Simulation summary

Crystal & Symmetry & System & experimental value & Method & Remark & Result \\
\hline
MnMoN₂ & P6₃/mmc & - & - & DFT-r2SCAN & not the ground state & ρ 7.346 g cm⁻³; average nearest-neighbour interatomic distance 2.149 Å; unit-cell edge length a 2.938 Å; lattice constant c 10.82 Å; average Mn-site bond length (6 nearest neighbors) 2.213 Å \\
ZrNi5 & Cmmm & +0.8% uniaxial strain along [010] & - & HISS & - & mean atomic volume 11.9 Å^3/atom \\
stannite Cu2HgGeS4 & I-42m & +3.38% shear strain between [001] and [110] & unstrained Cu2HgGeS4 (high-temperature orthorhombic, Pmn21): band gap 1.6 eV & r2SCAN+SOC & - & theoretical E_g (direct) 0.287 eV \\
Au₂CuInSn₂ & R3m & - & - & MACE-MPA-0 (machine-learned potential) & - & ΔH_f -0.10 eV atom⁻¹ \\
Ag₂GaGeSr & Imm2 & - & - & PET-MAD-S 1.6 (machine-learned potential) & - & Hill-averaged shear modulus G_H 27.17 GPa; VRH Young's modulus 70.96 GPa; ν (Hill average) 0.306; longitudinal sound speed in the polycrystalline material 3.775 km/s; S-wave velocity of the polycrystalline material 1.997 km/s; θ_D from the mean sound velocity 238.2 K \\
AlCa₃In₂ & Cmmm & - & - & DFT-HSE06 & - & ΔH_f -0.39 eV atom⁻¹ \\
AlSc2In & Pmmm & - & - & DFT-PBEsol & - & B_0 78 GPa \\
Ba₃O₉Sc₂Zr & P3̄m1 & +3% (112̄0) biaxial strain & - & DFT-HSE06 & - & theoretical band gap 0.00 eV \\
Bi₄O₇ & P1̄ & -1% (001) biaxial strain & - & DFT-PBEsol & without LO-TO splitting & highest-frequency Γ mode without LO–TO splitting 624 cm-1 \\
tungstyl chloride (WO₂Cl₂) & Pmc2₁ & -1% (100) biaxial strain & - & r2SCAN+rVV10 & - & ΔE vs. the undeformed cell 2.387 meV per atom; average of the two in-plane principal stresses (tension taken as positive) -1.702 GPa \\
LuPSeZr & R3m & - & - & rev-vdW-DF2 & - & theoretical band gap 0.00 eV \\
beta-copper aluminum dioxide & - & - & - & DFT-PBEsol & - & θ_D from the mean sound velocity 459.7 K \\
Mn2CoIn & F-43m & - & - & DFT-HSE06 & not the ground state & density of states within about 0.2 eV of the Fermi energy 0.521 states/eV per atom; degree of spin polarisation around E_F -58.95 %; largest on-site spin moment 4.380 μB \\
AlBeInS₄ & I4̄ & - & - & DFT (LDA) & - & mean atomic volume 19.9 Å^3/atom \\
ordered In₀.₂₅Ga₀.₅Al₀.₂₅As & Pmm2 & +1.6% (001) biaxial strain & - & DFT-HSE06 & without LO-TO splitting & highest-frequency Γ mode without LO–TO splitting 365 cm-1 \\
Al₅MoNbTi & P4/mmm & - & - & PBEsol+DMFT & - & theoretical band gap 0.00 eV \\
NaInO2 & I-42d & - & - & r2SCAN+D3(BJ) & doubtful: it relaxed to a cell whose proportions differ from the given one's by over 8% & mean atomic volume 14.8 Å^3/atom \\
CuRuVZn & F4̄3m & - & - & DFT-r2SCAN & - & magnetization M 0.28 μB/atom \\
chalcopyrite As₂MgSn & - & - & - & DFT-r2SCAN & - & single-crystal elastic constant C44 35.37 GPa; highest phonon frequency at q = 0 for the cell used in the calculation 290.6 cm-1; ν (Hill average) 0.297; longitudinal sound speed in the polycrystalline material 4.458 km/s; S-wave velocity of the polycrystalline material 2.394 km/s; θ_D from the mean sound velocity 263.3 K \\
Be₂CdSe₅Zn₂ & R3m & - & - & DFT-r2SCAN & - & mean atomic volume 21.6 Å^3/atom \\
NiRuW₂ & I4/mmm & - & - & DFT-r2SCAN & - & 300 K lattice-scattering resistivity in the basal plane 9.712 μΩ cm; phonon-limited resistivity along the c axis at room temperature 12.40 μΩ cm; e-ph coupling constant 0.392; electron mean free path λ (300 K) 10.01 nm \\
ordered In₀.₅Al₀.₅P₀.₅As₀.₅ & R3m & - & - & RPA@r2SCAN & - & ΔH_f -0.51 eV atom⁻¹ \\
F₄InLu₃O₄ & P1 & - & - & DFT-PBEsol & - & ε_s 10.9 \\
lithium niobate-type magnesium titanium trioxide & - & - & MgTiO3 (geikielite, R-3): band gap 3.7 eV & WC & - & theoretical E_g (direct) 3.562 eV \\